First-principles data

Compound & Symmetry & System & Theory & Result & experiment \\
\hline
Ti4GaGe7 & C2 & - & DFT (r2SCAN) & unit-cell edge length a 5.181 Å; unit-cell parameter b 5.181 Å; c-axis lattice parameter 14.49 Å & - \\
Mg5Ni & P-62m & Co substituting for Ni, 1 in 6 & DFT (r2SCAN) & unit-cell edge length a 5.246 Å; c-axis lattice parameter 4.786 Å; average distance from the impurity site to the 12 nearest atoms 2.980 Å; relative change in mean atomic volume 0.407 % & - \\
C1 Ge1 Si2 & Cmm2, No. 35 & - & DFT (r2SCAN) & unit-cell edge length a 6.996 Å; unit-cell parameter b 14.04 Å; c-axis lattice parameter 4.899 Å & - \\
ordered W$_{0.25}$Mo$_{0.75}$ & Fm$\bar{3}$m, No. 225 & Fe$_{Mo}$ (next to 4 Mo and 4 W), 8.33% Fe & DFT (r2SCAN) & unit-cell edge length a 6.289 Å; average distance from the impurity site to the 8 nearest atoms 2.720 Å; relative change in mean atomic volume -1.029 % & - \\
Ba$_{4}$SrAu intermetallic & P2$_{1}$/m, No. 11 & - & DFT (r2SCAN) & unit-cell edge length a 7.134 Å; unit-cell parameter b 8.719 Å; c-axis lattice parameter 10.60 Å & - \\
In2PSb & P-1 & As substituting for P (6-fold site), 1 in 9 & DFT-PBEsol & unit-cell edge length a 3.999 Å; unit-cell parameter b 7.706 Å; c-axis lattice parameter 10.43 Å; average distance from the impurity site to the 6 nearest atoms 2.821 Å; relative change in mean atomic volume 0.672 % & - \\
N2 O1 Zr2 & I4/mmm, No. 139 & - & DFT (r2SCAN) & unit-cell edge length a 4.013 Å; c-axis lattice parameter 11.05 Å & - \\
B8 AlAs & - & - & DFT (r2SCAN) & unit-cell edge length a 3.756 Å; c-axis lattice parameter 5.914 Å & - \\
GaAl$_{2}$As$_{3}$ (gallium aluminum arsenide) & Pm, No. 6 & Zn$_{Al}$ (site 4 of 4), 25% Zn & DFT (r2SCAN) & unit-cell edge length a 6.933 Å; unit-cell parameter b 3.984 Å; c-axis lattice parameter 9.872 Å; average distance from the impurity site to the 4 nearest atoms 2.455 Å; relative change in mean atomic volume -0.474 % & - \\
Ba$_{2}$NbMoO$_{6}$ (barium niobium molybdenum oxide) & Fm$\bar{3}$m, No. 225 & - & DFT (r2SCAN) & unit-cell edge length a 8.206 Å & - \\
Ta$_{5}$Si$_{3}$ (tantalum silicide) & Fmmm, No. 69 & Mn$_{Si}$ (10-fold site), 1 in 12 & DFT (r2SCAN) & unit-cell edge length a 9.257 Å; unit-cell parameter b 9.258 Å; c-axis lattice parameter 11.87 Å; average distance from the impurity site to the 10 nearest atoms 2.781 Å; relative change in mean atomic volume 0.652 % & - \\
As1 K1 Na2 S4 & I$\bar{4}$2m, No. 121 & - & DFT (r2SCAN) & unit-cell edge length a 7.136 Å; c-axis lattice parameter 8.164 Å & - \\
ordered Ta$_{0.5}$Nb$_{0.5}$N & P$\bar{3}$m1, No. 164 & O$_{N}$ (next to 6 Ta), 4.17% O & DFT (r2SCAN) & unit-cell edge length a 2.914 Å; c-axis lattice parameter 17.66 Å; average distance from the impurity site to the 6 nearest atoms 2.292 Å; relative change in mean atomic volume 0.041 % & - \\
Ba2GaSi3 & Fmmm & - & DFT (r2SCAN) & unit-cell edge length a 8.320 Å; unit-cell parameter b 10.31 Å; c-axis lattice parameter 14.42 Å & - \\
Cs2RbGaF6 & Fm-3m & - & DFT (r2SCAN) & unit-cell edge length a 9.154 Å & a = 9.129 Å (cubic Fm-3m) \\
InSb & P3m1 & - & DFT (r2SCAN) & unit-cell edge length a 4.624 Å; c-axis lattice parameter 7.611 Å & - \\